formula  case  theory  remark  result
Pd interstitial inside the layer of free-standing monolayer 2H-MoSe2  -  DFT-HSE06  the same atoms are lower as another defect; a hybrid suits the metal reservoir poorly; not checked against measurements  defect formation energy in the neutral charge state, with the Pd chemical potential set by fcc Pd 4.82 eV
monoclinic HfO2  O vacancy neighboring a Hf vacancy, on the O site with 3 Hf neighbours at a mean 2.08 Å, net spin 0 μB at charge 0 and 1 μB at charge -1, in a metastable form at charge 0  DFT-r2SCAN  one charge is never the lowest (negative U)  mass-weighted structural difference ΔQ = (Σ mi ΔR_i²)^½ between charge states 0 and -1 7.90 amu^½ Å; max. atomic displacement, 0/-1 1.54 Å